Al₄CuPtRh₂ (space group R-3m, No. 166); r2SCAN; formation enthalpy -0.89 eV per atom
Hf2WS3Se3 (space group P3m1); r2SCAN+rVV10; bulk elastic modulus 40 GPa
In₄SbP₃ (space group Cm, No. 8); GFN1-xTB (tight binding) (remark: without LO-TO splitting); ω_max(Γ) 335 cm-1
MgCO₃ (space group P321, No. 150), -1% uniaxial strain along [0001]; G0W0+BSE; exciton binding energy (lowest direct state) 2.999 eV; EX (lowest bright state) 7.234 eV; n_BSE(589 nm) 1.650; vs experimental value: unstrained MgCO3 (trigonal): refractive index = 1.7 (at 589 nm, higher of two listed values)